Calculated properties

We ran SOGGA on tetragonal Nb<sub>6</sub>WPt (100) (space group I4/mmm) (d<sub>slab</sub> = 9.2 Å) and found that its work function is 4.39 eV.

When sulfur-site bismuth (Bi<sub>S</sub>) in tetragonal Ag<sub>3</sub>AsS<sub>4</sub> (space group I-42m) (1 of 32 replaced) is calculated with LDA (remark: doubtful: it includes the strain energy of another functional's geometry), the substitution energy is 1.39 eV.

When Al substituting for B in YFeCo3B (space group P6/mmm) (1 in 6) is calculated with PBEsol, the substitution energy is 1.77 eV.

When monoclinic Tl<sub>2</sub>HSBr (100) (space group P2<sub>1</sub>/m) (d<sub>slab</sub> = 18.0 Å) is calculated with r2SCAN, the distance between the film's outermost nuclei is 17.42 Å and the shortest distance between two atoms is 1.346 Å.